r2SCAN+rVV10 predicts that Ta3Br7 (#64) has a CB effective mass mn* within the layers of 7.4 m0, an electron DOS effective mass of 9.2 m0, a NC (300 K) of 7e+20 cm⁻³, an energy separation between the two lowest conduction bands of 0.00 eV, an effective mass of a hole (m*h) of 9.5 m0 and a hole eff. mass (in-plane) of 11 m0.
r2SCAN+rVV10 predicts that NdBr3 (Cmcm) has a CB effective mass mn* within the layers of 1.1 m0, an electron DOS effective mass of 1.1 m0, a NC (300 K) of 2.9e+19 cm⁻³, an energy separation between the two lowest conduction bands of 0.23 eV, an effective mass of a hole (m*h) of 1.0 m0 and a hole eff. mass (in-plane) of 0.76 m0.
r2SCAN+rVV10 gives GaSeI (#29) a CB effective mass mn* within the layers of 0.42 m0, an electron DOS effective mass of 0.44 m0, a NC (300 K) of 7.3e+18 cm⁻³, an energy separation between the two lowest conduction bands of 0.27 eV, an effective mass of a hole (m*h) of 1.4 m0 and a hole eff. mass (in-plane) of 1.0 m0.
r2SCAN+rVV10 predicts that C2H12ClNNa2O8P2 (#11) has a CB effective mass mn* within the layers of 0.69 m0, an electron DOS effective mass of 0.72 m0, a NC (300 K) of 1.5e+19 cm⁻³, an energy separation between the two lowest conduction bands of 0.78 eV, an effective mass of a hole (m*h) of 21 m0 and a hole eff. mass (in-plane) of 16 m0.
r2SCAN+rVV10 predicts that RhTeI (#11) has a CB effective mass mn* within the layers of 0.35 m0, an electron DOS effective mass of 0.73 m0, a NC (300 K) of 1.6e+19 cm⁻³, an energy separation between the two lowest conduction bands of 0.43 eV, an effective mass of a hole (m*h) of 1.0 m0 and a hole eff. mass (in-plane) of 0.87 m0.
r2SCAN+rVV10 gives AgZnBr3 (#12) a CB effective mass mn* within the layers of 0.31 m0, an electron DOS effective mass of 0.29 m0, a NC (300 K) of 4e+18 cm⁻³, an energy separation between the two lowest conduction bands of 1.31 eV, an effective mass of a hole (m*h) of 1.8 m0 and a hole eff. mass (in-plane) of 1.2 m0.
r2SCAN+U+rVV10 predicts that C9H10CoO9 (#2) has a CB effective mass mn* within the layers of 5.1 m0, an electron DOS effective mass of 2.3 m0, a NC (300 K) of 8.6e+19 cm⁻³, a gap to the next-higher conduction band in the same spin channel of 0.15 eV, an energy separation to the opposite-spin conduction band minimum of 0.10 eV and an effective mass of a hole (m*h) of 22 m0.
r2SCAN+rVV10 predicts that Ca2Bi10O17 (#8) has a CB effective mass mn* within the layers of 0.67 m0, an electron DOS effective mass of 1.0 m0, a NC (300 K) of 2.5e+19 cm⁻³, an energy separation between the two lowest conduction bands of 0.41 eV, an effective mass of a hole (m*h) of 13 m0 and a hole eff. mass (in-plane) of 8.9 m0.
r2SCAN+rVV10 predicts that HoPaS4 (#10) has a CB effective mass mn* within the layers of 3.8 m0, an electron DOS effective mass of 8.4 m0, a NC (300 K) of 6.1e+20 cm⁻³, an energy separation between the two lowest conduction bands of 0.01 eV, an effective mass of a hole (m*h) of 1.0 m0 and a hole eff. mass (in-plane) of 0.87 m0.
r2SCAN+rVV10 gives CdAsBr (#11) a CB effective mass mn* within the layers of 0.23 m0, an electron DOS effective mass of 0.41 m0, a NC (300 K) of 6.6e+18 cm⁻³, an energy separation between the two lowest conduction bands of 0.92 eV, an effective mass of a hole (m*h) of 0.94 m0 and a hole eff. mass (in-plane) of 0.68 m0.
r2SCAN+U+rVV10 gives V3SeI3Br4 (#1) a CB effective mass mn* within the layers of 3.6 m0, an electron DOS effective mass of 3.7 m0, a NC (300 K) of 1.8e+20 cm⁻³, a gap to the next-higher conduction band in the same spin channel of 0.12 eV, an energy separation to the opposite-spin conduction band minimum of 1.36 eV and an effective mass of a hole (m*h) of 1.6 m0.
r2SCAN+rVV10 predicts that ZnSeO3·H2O (#14) has a CB effective mass mn* within the layers of 4.3 m0, an electron DOS effective mass of 6.1 m0, a NC (300 K) of 3.7e+20 cm⁻³, an energy separation between the two lowest conduction bands of 0.00 eV, an effective mass of a hole (m*h) of 2.7 m0 and a hole eff. mass (in-plane) of 3.5 m0.
r2SCAN+rVV10 gives ordered Mg0.5Zn0.5Br2 (#12) a CB effective mass mn* within the layers of 0.33 m0, an electron DOS effective mass of 0.39 m0, a NC (300 K) of 6.2e+18 cm⁻³, an energy separation between the two lowest conduction bands of 1.67 eV, an effective mass of a hole (m*h) of 1.7 m0 and a hole eff. mass (in-plane) of 1.3 m0.
r2SCAN+rVV10 predicts that Zn2P2S6 (zinc phosphorus trisulfide) (#12) has a CB effective mass mn* within the layers of 0.27 m0, an electron DOS effective mass of 0.37 m0, a NC (300 K) of 5.8e+18 cm⁻³, an energy separation between the two lowest conduction bands of 1.14 eV, an effective mass of a hole (m*h) of 0.75 m0 and a hole eff. mass (in-plane) of 0.53 m0.
r2SCAN+rVV10 gives BiSbF8 (P21/m) a CB effective mass mn* within the layers of 0.75 m0, an electron DOS effective mass of 0.89 m0, a NC (300 K) of 2.1e+19 cm⁻³, an energy separation between the two lowest conduction bands of 0.66 eV, an effective mass of a hole (m*h) of 5.5 m0 and a hole eff. mass (in-plane) of 3.8 m0.
r2SCAN+rVV10 predicts that C2H5ClZn (#61) has a CB effective mass mn* within the layers of 0.95 m0, an electron DOS effective mass of 0.97 m0, a NC (300 K) of 2.4e+19 cm⁻³, an energy separation between the two lowest conduction bands of 0.00 eV, an effective mass of a hole (m*h) of 9.0 m0 and a hole eff. mass (in-plane) of 15 m0.
r2SCAN+U+rVV10 gives TlMnGe2Cl8 (#2) a CB effective mass mn* within the layers of 33 m0, an electron DOS effective mass of 14 m0, a NC (300 K) of 1.3e+21 cm⁻³, a gap to the next-higher conduction band in the same spin channel of 2.17 eV, an effective mass of a hole (m*h) of 2.2 m0 and a hole eff. mass (in-plane) of 2.1 m0.
r2SCAN+rVV10 predicts that CAs2O5 (P1) has a CB effective mass mn* within the layers of 2.4 m0, an electron DOS effective mass of 5.7 m0, a NC (300 K) of 3.4e+20 cm⁻³, an energy separation between the two lowest conduction bands of 0.20 eV, an effective mass of a hole (m*h) of 2.0 m0 and a hole eff. mass (in-plane) of 7.6 m0.
r2SCAN+U+rVV10 predicts that Cr3H9S2O15 (#1) has a CB effective mass mn* within the layers of 8.2 m0, an electron DOS effective mass of 4.8 m0, a NC (300 K) of 2.6e+20 cm⁻³, a gap to the next-higher conduction band in the same spin channel of 0.09 eV, an effective mass of a hole (m*h) of 48 m0 and a hole eff. mass (in-plane) of 43 m0.
r2SCAN+rVV10 gives C12H12DyNaO12 (#20) a CB effective mass mn* within the layers of 2.4 m0, an electron DOS effective mass of 3.1 m0, a NC (300 K) of 1.4e+20 cm⁻³, an energy separation between the two lowest conduction bands of 0.52 eV, an effective mass of a hole (m*h) of 3.1 m0 and a hole eff. mass (in-plane) of 2.0 m0.
r2SCAN+rVV10 predicts that C6H7BrN2O3Pb (#14) has a CB effective mass mn* within the layers of 9.6 m0, an electron DOS effective mass of 12 m0, a NC (300 K) of 9.9e+20 cm⁻³, an energy separation between the two lowest conduction bands of 0.00 eV, an effective mass of a hole (m*h) of 1.6 m0 and a hole eff. mass (in-plane) of 1.3 m0.
r2SCAN+rVV10 predicts that TlAsO2 (Cc) has a CB effective mass mn* within the layers of 0.54 m0, an electron DOS effective mass of 0.90 m0, a NC (300 K) of 2.1e+19 cm⁻³, an energy separation between the two lowest conduction bands of 0.83 eV, an effective mass of a hole (m*h) of 2.9 m0 and a hole eff. mass (in-plane) of 3.0 m0.
r2SCAN+rVV10 gives MgCd2Cl6 (#12) a CB effective mass mn* within the layers of 0.41 m0, an electron DOS effective mass of 0.43 m0, a NC (300 K) of 7.1e+18 cm⁻³, an energy separation between the two lowest conduction bands of 1.02 eV, an effective mass of a hole (m*h) of 2.1 m0 and a hole eff. mass (in-plane) of 2.6 m0.
r2SCAN+U+rVV10 predicts that LiWBr6 (#12) has a CB effective mass mn* within the layers of 2.1 m0, an electron DOS effective mass of 6.0 m0, a NC (300 K) of 3.7e+20 cm⁻³, a gap to the next-higher conduction band in the same spin channel of 0.10 eV, an effective mass of a hole (m*h) of 3.4 m0 and a hole eff. mass (in-plane) of 3.4 m0.
r2SCAN+U+rVV10 gives Co9FeO20 (#2) a CB effective mass mn* within the layers of 23 m0, an electron DOS effective mass of 11 m0, a NC (300 K) of 9.5e+20 cm⁻³, a gap to the next-higher conduction band in the same spin channel of 0.15 eV, an effective mass of a hole (m*h) of 21 m0 and a hole eff. mass (in-plane) of 14 m0.
r2SCAN+rVV10 gives TaSe2 (tantalum diselenide) (#12) a CB effective mass mn* within the layers of 0.35 m0, an electron DOS effective mass of 0.73 m0, a NC (300 K) of 1.6e+19 cm⁻³, an energy separation between the two lowest conduction bands of 1.61 eV, an effective mass of a hole (m*h) of 0.84 m0 and a hole eff. mass (in-plane) of 0.65 m0.
r2SCAN+rVV10 predicts that Al2AmBr8 (#13) has a CB effective mass mn* within the layers of 0.34 m0, an electron DOS effective mass of 0.28 m0, a NC (300 K) of 3.7e+18 cm⁻³, a gap to the next-higher conduction band in the same spin channel of 0.70 eV, an energy separation to the opposite-spin conduction band minimum of 0.25 eV and a hole DOS effective mass of 18 m0.
r2SCAN+rVV10 gives C4H8ClCuOS (P21/c) a CB effective mass mn* within the layers of 3.6 m0, an electron DOS effective mass of 3.0 m0, a NC (300 K) of 1.3e+20 cm⁻³, an energy separation between the two lowest conduction bands of 0.00 eV, an effective mass of a hole (m*h) of 8.0 m0 and a hole eff. mass (in-plane) of 5.4 m0.
r2SCAN+rVV10 gives GePTe (Pnna) a CB effective mass mn* within the layers of 0.85 m0, an electron DOS effective mass of 0.91 m0, a NC (300 K) of 2.2e+19 cm⁻³, an energy separation between the two lowest conduction bands of 0.15 eV, an effective mass of a hole (m*h) of 1.4 m0 and a hole eff. mass (in-plane) of 1.2 m0.
r2SCAN+U+rVV10 predicts that MnSnI4 (#12) has a CB effective mass mn* within the layers of 0.35 m0, an electron DOS effective mass of 1.3 m0, a NC (300 K) of 3.5e+19 cm⁻³, a gap to the next-higher conduction band in the same spin channel of 0.05 eV, an effective mass of a hole (m*h) of 0.67 m0 and a hole eff. mass (in-plane) of 0.58 m0.
r2SCAN+rVV10 predicts that CaZn(TeO3)2 (#15) has a CB effective mass mn* within the layers of 2.6 m0, an electron DOS effective mass of 4.2 m0, a NC (300 K) of 2.1e+20 cm⁻³, an energy separation between the two lowest conduction bands of 0.25 eV, an effective mass of a hole (m*h) of 5.4 m0 and a hole eff. mass (in-plane) of 4.1 m0.
r2SCAN+rVV10 predicts that (O2)ZrF5 (#65) has a CB effective mass mn* within the layers of 2.5 m0, an electron DOS effective mass of 3.1 m0, a NC (300 K) of 1.4e+20 cm⁻³, a gap to the next-higher conduction band in the same spin channel of 0.50 eV, an energy separation to the opposite-spin conduction band minimum of 1.13 eV and an effective mass of a hole (m*h) of 2.3 m0.